a-InGaZnO₄ (cooling rate 270 K/ps), O atom (bonded to 1 In, 1 Ga and 2 Zn; 2.66 Å from the defect) at interstitial H (charge -1; as H on metal; nearest metals Ga at 1.6 Å, Zn at 2.5 Å, Zn at 2.8 Å, Ga at 3.1 Å and Ga at 3.2 Å) by r²SCAN (remark: such values missed their lab check; a learned potential made the glass; usually not the lowest form at this charge) => C_Q (e²qQ/h) of ¹⁷O 3.87 MHz, EFG asymmetry parameter η 0.20